RPBE//rev-vdW-DF2 predicts that SiCl<sub>4</sub> adsorbed at the Si-terminated ZrSi<sub>2</sub>(021) surface, indexed with c < a < b (remark: the same calculation in rev-vdW-DF2 missed its lab check) has an adsorption energy (negative if bound) of 0.21 eV and a formation energy (against HCl(g), SiH4(g) and H2(g)) of -2.54 eV.